Computed values

Within DFT-PBE, CoCuGaAs in Pmn21 is found to have an E_form of -0.12 eV per atom.
Within WC, Ni2Pd2SiGe3 in Pm (1 + 1 superlattice) (remark: doubtful: it includes the strain energy of another functional's geometry) is found to have an E_form of -0.44 eV per atom.
Within DFT-PBEsol, Pb2Cd2Se2TeS in Pm (1 + 1 superlattice) is found to have an E_form of -0.45 eV per atom.
Within PET-MAD-S 1.6 (machine-learned potential), BaSrCl4 in P4/mmm ((1,1) superlattice) is found to have a Hill-averaged shear modulus GH of 13.52 GPa, a Young's modulus (Voigt–Reuss–Hill average) of 35.99 GPa, a Poisson's ratio (Voigt–Reuss–Hill average) of 0.331, an aggregate compressional wave velocity VP of 4.017 km/s, a polycrystalline transverse sound velocity of 2.021 km/s and an elastic Debye temperature θD of 215.6 K.
MgCd3S4 in P-43m was studied in DFT-PBE, where its E_form equals -0.83 eV per atom.
A free-standing 2D crystal of CoBr2 was studied in rev-vdW-DF2, where its length of lattice vector a equals 3.680 Å, its average nearest-neighbor distance equals 2.567 Å and its height difference Δz between the highest and lowest atoms equals 2.880 Å.
VNbN2 in P-6m2 was studied in PET-OMat-S (machine-learned potential), where its V/N equals 9.9 Å³ per atom.
Within DFT-PBE, B3 AlAs is found to have a Hill-averaged shear modulus GH of 39.80 GPa, a Young's modulus (Voigt–Reuss–Hill average) of 99.74 GPa, a c11 of 103.8 GPa, a c12 of 49.08 GPa, a c44 of 51.13 GPa and a Poisson's ratio (Voigt–Reuss–Hill average) of 0.253. In experiments on it, the shear modulus is 44 GPa, the Young's modulus is 116 GPa, the C11 is 120.5 GPa (cubic, 298 K), the C12 is 57.5 GPa (zincblende), the C44 is 57.2 GPa (zinc blende, 300 K) and the Poisson's ratio is 0.27.